First-principles data

m-HfO₂, niobium at the hafnium position neighboring interstitial nitrogen, charge +1, spin 1/2, about C1 symmetry, nucleus: Nb with 7 O at 1.98 to 2.29 Å and 1 N at 2.09 Å, part of the defect, 2.09 Å from the atom with the most spin / PBEsol on HSE06 geometries (remark: not checked against measurements; this charge is never the stable one; the sign means little, as η is near 1) / quadrupole coupling eQVzz/h of ⁹³Nb 65.1 MHz